DFT results

We ran LDA on a neutral As-site vacancy in half-Heusler ZrIrAs (48-site supercell, all Δμ = 0 relative to the elemental phases) (remark: doubtful: it includes the strain energy of another functional's geometry) and found that its formation energy is 5.00 eV.

We ran r2SCAN on the (100) facet of SrLa₄Se₅ (strontium lanthanum selenide) [I4/mmm, tetragonal] (8.5 Å thick film) and found that its surface energy is 0.94 J/m².

When Cd₂Sn₄SeS₅ [Amm2, orthorhombic] is calculated with r²SCAN+rVV10, the density is 5.484 g/cm³, the mean distance to the nearest neighbour is 2.666 Å, the lattice constant a is 5.777 Å, the lattice constant b is 5.777 Å, the lattice constant c is 17.04 Å and the mean distance from S to its 6 nearest neighbours is 2.865 Å.

We ran r²SCAN+D3(BJ) on CsRb₂Au₃SbAs [R3m, rhombohedral] (remark: doubtful: it includes the strain energy of another functional's geometry) and found that its energy of mixing from CsRb2Au3As2 and CsRb2Au3Sb2 in the R-3m structure is 3.230 meV/atom.

We ran HSE06 on the (101) intermetallic Sc₂Cu₂Bi surface [P4/mbm, tetragonal] (6.7 Å thick film) (remark: doubtful: it includes the strain energy of another functional's geometry) and found that its surface energy is 1.23 J/m².

We ran HSE06 on the (100) intermetallic MgPdAu₆ surface [I4/mmm, tetragonal] (8.0 Å thick film) and found that its density of states within about 0.2 eV of the Fermi level is 0.262 states/eV per atom.

When the (100) Al₅NP₃As surface [Imm2, orthorhombic] (7.5 Å thick film) is calculated with PET-OMat-S (machine-learned potential), the surface energy is 0.77 J/m².

We ran PBEsol on the (010) facet of SrLaO₄ (strontium lanthanum oxide) [Cm, monoclinic] (6.1 Å thick film) and found that its work function is 4.20 eV.